Simulation summary

Compound & System & Method & Separation of the boron and iodine atoms between which the reaction forms a bond [angstrom] & Mayer bond order of the B–I bond formed in the reaction \\
\hline
the reactant complex of the gas-phase ligand exchange TaH2I3 + BH3 → TaH3I2 + BH2I & singlet & ωB97X-D3(BJ) & 3.64 & 0.00 \\